First-principles data

formula, case, method, remark, result
baddeleyite-type HfO2, "B interstitial (B_i), spin magnetic moments of 0 and 1 μB in charge states -1 and -2, respectively", r²SCAN, one charge is never the lowest (negative U); the host also self-traps holes; such values missed their lab check, full width at half maximum of the emission band at 0 K for hole capture at charge -2 0.54 eV
amorphous In-Ga-Zn oxide (In:Ga:Zn = 3:1:2), "Zn atom (bonded to 4 O at 1.94 to 2.08 Å), defect-free, quenched sample 1", r²SCAN, such values missed their lab check; a learned potential made the glass, ⁶⁷Zn quadrupole coupling constant (C_Q) 17.3 MHz; asymmetry parameter η of the electric field gradient tensor 0.87
the reaction Si2* → 2 Si* on Co/Si-terminated CoSi(100), -, harmonic transition-state theory on RPBE//rev-vdW-DF2, the saddle has no imaginary mode on a rigid slab, "log10(kf/s⁻¹) at 200 °C 9.5; log10(kf/s⁻¹) at 300 °C 10.1; log10(kf/s⁻¹) at 400 °C 10.5; log₁₀(k_−1/s⁻¹), reverse step, per site with θ = 1 for each reacting adsorbate, T = 300 °C 12.9"
gas-phase reaction SiCl3(CH2CH2CH3) + SiF(OSiH3)3 → SiFCl2(CH2CH2CH3) + SiCl(OSiH3)3, second reactant: a molecular model of a fluoride; surface modeled: silica, r2SCAN-D4//ωB97X-D3(BJ), not checked against measurements, heat of reaction ΔH at 298 K 1.5 kJ/mol
amorphous In-Ga-Zn oxide (In:Ga:Zn = 2:1:1), "Zn atom (bonded to 5 O; 3.73 Å from the defect) at an O vacancy holding one H (charge +1; as H on metal; the missing O was bonded to 2 Ga and 1 Zn; nearest metals Ga at 1.9 Å, Zn at 1.9 Å, Ga at 2.4 Å, Ga at 2.4 Å and Ga at 3.4 Å)", HSE06 on r2SCAN geometries, such values missed their lab check; a learned potential made the glass, ⁶⁷Zn quadrupole coupling constant (C_Q) -20.8 MHz
outward diffusion of B at the Ir(111) surface, "1.7 B atoms/nm², from its most stable site 2.15 to 4.3 Å deep to that up to 2.15 Å deep", rev-vdW-DF2, not checked against measurements; a deeper site is probably more stable, preexponential factor A at 300 °C 1.2e+13 s⁻¹
gas-phase oxidative addition Ir(C2H4)(acac) + H2O → IrH(C2H4)(acac)(OH), acac: acetylacetonate, r2SCAN-D4//ωB97X-D3(BJ), the same calculation in ωB97M-V missed its lab check on transition metals' reaction enthalpies, heat of reaction ΔH at 298 K -134.0 kJ/mol
aqueous oxidation of the Si-C bond of Si(OH)3-CH2SiH3 (a cluster model of SiC or SiCO) by peracetic acid, "3 more waters included explicitly, 1 mol dm⁻³ etchant, oxidation proceeds stepwise", ωB97M-V/SMD//B3LYP-D4, "this method missed its lab check; the change with temperature is unreliable; probably too high, as this functional overestimates saddles with a long O-O bond", Gibbs free energy of activation ΔG‡ at 80 °C for the greatest climb from the reactants or any previously reached minimum 167.1 kJ/mol; per-bond log10 TST rate (rate in s⁻¹) for 1 M etchant at T = 80 °C -11.8
Si4O5N2 on Si(001), O atom (bonded to 2 Si at 1.59 to 1.76 Å with an angle of 162°; 2.2 Å from the defect's centre; 2.5 Å into the amorphous Si4O5N2 from the interface) at interstitial H (charge -1; 4.2 Å into the amorphous Si4O5N2 from the interface) in a stack, r2SCAN ΔSCF on HSE06 geometries, atoms' shifts narrowly missed their lab check; one small model of the interface, O 1s CLS vs. mean BE inside defect-free a-Si4O5N2 -1.76 eV
4H-SiC, "complex formed by the N interstitial and P incorporated on the C sublattice (N_i–P_C), most stable configuration of each charge state", HSE, the pair may not be bound; its two charges lie on unlike sites or axes; not checked against measurements, (2+/0) charge transition level above the VBM 0.91 eV; pressure coefficient of the energy separation from the VBM up to the (+2/0) level 10 meV/GPa; d[EC − ε(+2/0)]/dP -8 meV/GPa
amorphous WO3 with 4.1 OH/nm² (model of the native oxide on W), "reaction RuCp2 → C10H9Ru* + H* (by C-H scission; RuCp2 = bis(cyclopentadienyl)ruthenium), A = 1.46 nm², P = 10 Pa", transition-state theory on optB88-vdW//r2SCAN+rVV10, "r2SCAN+rVV10 missed its lab check on sticking probabilities; one patch of a glass that a learned potential made; the product can fall back, so it assumes a further step that takes 1 s; with estimated vibrations", "log10(net TOF / s⁻¹) at 150 °C, without competing reactions -14.6; log10(net TOF / s⁻¹) at 250 °C, without competing reactions -14.2; log10(net TOF / s⁻¹) at 350 °C, without competing reactions -14.0; log10(net TOF / s⁻¹) at 450 °C, without competing reactions -13.8"
RuCp adsorbed on Ru(0001) precovered with 3.9 O per nm², in-plane cell area 1.02 nm², rev-vdW-DF2, -, nearest-neighbor distance from adsorbate Ru to surface Ru 2.38 angstrom; maximum Ru-C bond length within the adsorbate 2.28 angstrom; carbon–carbon bond length in the adsorbate 1.43 angstrom